the reaction cyclo[CH(O)CHCHCHCHCH]* → cyclo[CCH(O)CHCHCHCH]* + H* on Mo(111)
functional: harmonic transition-state theory on r²SCAN+rVV10//rev-vdW-DF2
remark: the same calculation in rev-vdW-DF2 missed its lab check on barriers
log10(k_f/s⁻¹) at 200 °C: 6.7
log10(k_f/s⁻¹) at 300 °C: 7.9
log10(k_f/s⁻¹) at 400 °C: 8.7
log10 of the reverse rate constant in s⁻¹ at 300 °C, per site at unit coverages: 4.0